First-principles data

[HSE06] CoYbCsS3 [#63]: calculated lowest direct bandgap = 2.11 eV
[HSE06] IrSe2F [#156]: calculated lowest direct bandgap = 2.45 eV, calculated Eg (with SOC) = 1.62 eV, calculated Eg^dir (with SOC) = 2.20 eV